r2SCAN predicts that Li₂PdH₂ in I4/mmm has an rms atomic displacement of lithium per Cartesian direction at 298 K of 0.125 Å, an rms atomic displacement of palladium per Cartesian direction at 298 K of 0.092 Å and an rms atomic displacement of hydrogen per Cartesian direction at 298 K of 0.176 Å.
r2SCAN gives ZnPtTeO₆ in P4₂nm (absolute temperature 600 K) a cutoff frequency for 50% of the phonon heat transport in 100 nm grains of 94 cm^-1 and a cutoff frequency for 90% of the phonon heat transport in 100 nm grains of 214 cm^-1.